crystal & space group & case & method & result \\
\hline
CuKSe & P6₃/mmc & As_Se center, 1 in every 8 substituted & PET-OMat-S (machine-learned potential) & substitution energy E_sub 1.28 eV \\
Al₂Y₄La & R-3m & - & DFT-HSE06 & calculated E_gap 0.00 eV \\